At the r2SCAN+rVV10 level, a surface Ir atom (bonded to 9 Ir, and to Cl and W of the adsorbate; 0.1 Å above the adsorbate-free surface's top heavy atom; one of 2 alike) beside the adsorbed product of the step WCl4* → WCl3* + Cl* (earlier: WCl5 dissociates at its bond to Cl) on bare Ir(111) surface (adsorbate coverage of 0.98 per nm²) (remark: the product may have lower forms) shows a d<sub>min</sub>(Ir–Ir) of 2.71 Å, a longest Ir–Ir bond length of 2.81 Å, a distance from surface Ir to the bonded Cl atom of the adsorbate of 2.40 Å and a distance from surface Ir to the bonded W atom of the adsorbate of 3.12 Å.